Calculated properties

* (11-20)-oriented Pt2SnBi surface (space group P-6m2, hexagonal), 10.6 Å slab: DFT (r2SCAN) surface energy 0.8 J/m²
* (11-20)-oriented ordered Mg0.5Cd0.5S surface (space group R3m, rhombohedral), 8.1 Å slab: HISS theoretical smallest direct gap 3.755 eV